compound & theory & remark & Schottky barrier to the conduction band [eV] & Schottky barrier to the valence band [eV] \\
\hline
TiN(100)/BiOF(001) & r2SCAN+rVV10 with HSE06 band edges & this method failed a lab check: a barrier's change between two metals on one substrate & -0.189 & 4.39 \\
La/AlP(001) & r2SCAN with HSE06 band edges & this method failed a lab check: a barrier's change between two contacts on one III–V crystal; this method failed a lab check: a barrier's change between two nitrides or other such compounds on Si or Ge & 0.00849 & 2.25 \\